Computed values

harmonic transition-state theory on RPBE//rev-vdW-DF2 predicts that the reaction Cu(acac)2* → Cu(CH3C(O)CHC(CH2)O)(acac)* + H* on Al-terminated θ-CuAl2(001) precovered with 2.7 C2H5 per nm² (1.83 nm² cell, acac: acetylacetonate) (remark: the surface itself rearranges; may be too fast, as any rise to the separated fragments isn't counted) has a log₁₀ of the reaction probability per gas-surface collision at 300 °C, without blocking by the layer of -2.2.
HSE06 (partly with r2SCAN force constants) + T-matrix and Boltzmann transport predicts that Fe substituting for Zn in rhombohedral indium gallium zinc oxide (R3m, rhombohedral) (ordered model, charge +2, 4 unpaired electrons, no free-carrier scattering, 1e20 defects/cm³, averaged over directions) (remark: the same calculation in r2SCAN missed its lab check on dopants that give free carriers; leaves out scattering by the defect's spin or reorientation; the real, disordered material conducts heat much less well) has a lattice thermal conductivity at room temperature with defect scattering from the mass difference only of 25.3 W/m-K.
harmonic transition-state theory on RPBE//rev-vdW-DF2 gives the reaction Ti(N(CH3)2)3(Cp)* → Ti(N(CH3)2)3* + (Cp)* on Al-terminated γ-TiAl(110) (remark: no saddle, and the path may rise further; the reactant is unbound in this method, so this means little) a log10 of the forward rate constant in s⁻¹ at 200 °C of 3.0, a log10 of the forward rate constant in s⁻¹ at 300 °C of 4.7 and a log10 of the forward rate constant in s⁻¹ at 400 °C of 5.8.
r2SCAN meta-GGA gives an In atom (with a share of the trapped electrons; neighbours O at 2.09, 2.16, 2.26 and 2.30 Å; nearest metal Ga at 2.59 Å; 3.62 Å from the defect) at an O vacancy holding one H (charge -1; as H on metal; the missing O was bonded to 2 Ga and 1 Zn; nearest metals Zn at 1.7 Å, Ga at 1.8 Å, Ga at 2.6 Å, Zn at 2.9 Å and In at 3.2 Å) in a-InGaZnO (In:Ga:Zn = 2:1:2) (remark: such values missed their lab check, which had only other elements; a learned potential made the glass; it may ionize in a larger cell; metals trap two of the electrons, and in HSE06 such forms are almost never as stable as charge +1; includes a lasting rearrangement of the glass) a ¹¹⁵In NQCC (C_Q) of 188 MHz and a η (EFG) of 0.35.
ωB97M-V//ωB97X-D3(BJ) predicts that the gas-phase dissociative electron attachment e⁻ + n-C3F7I → CF3CFCF2I⁻ (as loosely held pieces) + F (parent molecule: heptafluoro-1-iodopropane) (remark: not checked against measurements) has a thermochemical threshold at 0 K of 1.34 eV.
r2SCAN+rVV10 predicts that Mn(MeCp)(CO)3 adsorbed on hydroxylated α-Al2O3(0001), with 15.3 bridging OH per nm² (coverage 0.73 per nm², intact) has a surface deformation energy of 0.05 eV, a deformation energy of the adsorbate of 0.02 eV, an interaction energy of the deformed adsorbate and surface of -0.92 eV and a nonlocal dispersion contribution to the adsorption energy of -0.45 eV.
DD-PBE0 on HSE06 geometries predicts that a vacancy of Sn next to interstitial H in rutile SnO2 (P42/mnm) (charge -2, spin 1/2, about C1 symmetry, nucleus: Sn with 6 O at 2.05 to 2.08 Å, 4.0 Å from the atom with the most spin) (remark: the isotropic part lacks core polarization) has an isotropic ¹¹⁹Sn hyperfine coupling constant A<sub>iso</sub> of 18.8 MHz and an anisotropic part (A∥ − a)/2 of the ¹¹⁹Sn hyperfine interaction of -0.34 MHz.
r2SCAN+rVV10 gives the reaction GeH3* + H* → GeH2* + H2(g) (elimination from an adsorbed fragment; the group's H leaves with the other site's H, and its Ge atom bonds to that site) at two neighbouring rebonded atoms at a step's foot (Si-GeH3 and Si-H) on H-covered Si(001)-(2×1) with rebonded SB step edges, apart from the reacting sites (4.73 nm² cell) (remark: not checked against measurements) an activation energy of 2.75 eV and an activation energy of the reverse reaction starting from the adsorbed products of 1.71 eV.
scalar-relativistic ωB97M-V gives an isolated pair of neutral Li and Zr atoms (lowest electronic state found, relative to the separate atoms) (remark: not checked against measurements) an E<sub>int</sub> at R = 0.35 Å of 768.1 eV, an E<sub>int</sub> at R = 0.4 Å of 554.2 eV, an E<sub>int</sub> at R = 0.45 Å of 405.0 eV, an E<sub>int</sub> at R = 0.5 Å of 300.8 eV, an E<sub>int</sub> at R = 0.6 Å of 175.1 eV and an E<sub>int</sub> at R = 0.7 Å of 108.8 eV.
ωB97M-V//PBE0-D3(BJ) predicts that the gas-phase reaction Ru(CO)3(tBu-dad) → Ru(CO)2(tBu-dad) + CO (tBu-dad: 1,4-di-tert-butyl-1,4-diazabutadiene) (remark: this method missed its lab check; the functionals disagree widely; a ground state's spin is unsure) has a bond strength as the dissociation enthalpy at T = 298 K of 119.5 kJ/mol, a Gibbs energy change on reaction at 298 K and 1 bar of 70 kJ/mol, a Gibbs energy change on reaction at 500 K and 1 bar of 35 kJ/mol and a Gibbs energy change on reaction at 700 K and 1 bar of 1 kJ/mol.
HSE06 hybrid DFT gives C substituting for O in monoclinic hafnium oxide (on the O site with 3 Hf neighbours at a mean 2.08 Å, net spin 1 μB at charge +3 and 0 μB at charge +2) (remark: it has rearranged away from the named sites; one charge is never the lowest (negative U); the spin is unsure; the host also self-traps holes; such values missed their lab check) an emission FWHM at 0 K for hole capture in charge state +2 of 0.56 eV.
DD-PBE0 predicts that substitutional N at the O site in a-InGaZnO with In:Ga:Zn = 2:1:1 (at an O site originally bonded to Zn at 1.97 Å, In at 2.16 Å, In at 2.18 Å, In at 2.26 Å, Fermi level at the conduction band minimum, against ½N2 and ½O2) (remark: a learned potential made the glass; not checked against measurements, and a related check on crystals missed; a single hole may be bound too weakly; one site in one model) has a ΔE<sub>f</sub> (charge 0) of 4.99 eV.